1. GaN, complex of F in an interstitial position and a B substitutional on Ga, charge 0, spin 1/2, about Cs symmetry, nucleus: Ga with 4 N at 1.94 to 1.96 Å, 2.97 Å from the atom with the most spin, mean of 2 alike: DD-PBE0 on HSE06 geometries (remark: the isotropic part lacks core polarization) ⁶⁹Ga isotropic hyperfine coupling -3.16 MHz, ⁶⁹Ga anisotropic hyperfine parameter b (A∥ = a + 2b) 0.59 MHz